Simulation summary

| Compound | Symmetry | System | Theory | Remark | Result |
|---|---|---|---|---|---|
| Ba$_{2}$Y$_{2}$O$_{5}$ | C2/m, No. 12 | fluorine at an interstitial site | r2SCAN | may include the filling of a band | binding energy of one added F atom 2.23 eV |
| BiInO$_{3}$ | Pna2$_{1}$, No. 33 | - | HSE06 | - | calculated least direct gap 4.31 eV; calculated band gap with spin-orbit coupling 3.75 eV |
| Sr2LaN2 | R-3m | - | rev-vdW-DF2 | - | formation energy -1.0 eV/atom |
| BiPd3O6 | Cmmm | - | r2SCAN | - | volume 12 Å³/atom |